Calculated properties

cubic praseodymium platinum phosphide Pr₄PtP₃ [#221] was studied in r2SCAN, where its formation energy equals -1.52 eV/atom.
tetragonal barium lutetium antimonide BaLuSb [#139] was studied in r2SCAN+rVV10, where its highest magnetic moment on any atom equals 0.28 Bohr magnetons, its magnetization equals 0.10 T, its modulus of the electron spin polarization P(EF) equals 56 % and its lowest energy among non-FM spin configurations, referenced to FM equals 19 meV per magnetic atom.
Si: the Si(001) surface with 1 F added and 3 Si removed, structure abbe1c was studied in our DFT code (PBEsol), where its energy difference ΔE with respect to the starting configuration equals -0.07 eV.
Within HSE06, monoclinic Ca₂ClP [#15] is found to have a theoretical smallest direct gap of 2.19 eV.
Within r2SCAN, orthorhombic titanium rhodium platinum hydride Ti₃Rh₉Pt₆H₂ [#21] is found to have a highest magnetic moment on any atom of 0.29 Bohr magnetons, a magnetization of 0.00 T, a modulus of the electron spin polarization P(EF) of 0.0 % and a lowest energy among non-FM spin configurations, referenced to FM of -1 meV per magnetic atom.
Within the study of adsorption in HSE06+D4 (starting from r2SCAN+rVV10's structures), tetragonal O₄Se₂Th₃(001) [#139] is found to have an E_ads of CO (HSE06+D4) of -0.65 eV.
Within r2SCAN, trigonal rhodium telluride Rh₉Te₂ [#147] (NM calculation) is found to have a formation energy of 0.04 eV/atom.
Within r2SCAN+rVV10, SrSnAs2 [P2/m] is found to have a cell volume per atom of 29.3 Å3/atom.
trigonal lithium palladium chloride Li₂PdCl₆ [#162] was studied in vdW-DF-cx, where its density equals 2.82 g/cm3 and its energy relative to competing phases equals -44 meV atom⁻¹.
Within HSE06+D3, trigonal bismuth chloride [#147] is found to have a theoretical bandgap of 4.66 eV.
Within rev-vdW-DF2, trigonal S₂SrTl₂Xe [#164] is found to have a formation energy of -0.96 eV/atom.
GaSb doped to 10^20.28 cm⁻³ with magnesium, grown at 700 °C in 10^−0.5 bar of hydrogen with the anion chemical potential a fraction 0.85 of the way from the anion-poor to the anion-rich limit, and subsequently annealed at 550 °C was studied in VASP (PBEsol with hybrid band edges), where its log₁₀ of the hole density in cm⁻³ equals 19.95, its log10 of the compensating charge density in e/cm³ equals 19.55, its common logarithm of the solubility per cubic centimeter equals 19.51 and its supersaturation (μ − μ_sat) equals 0.232 eV.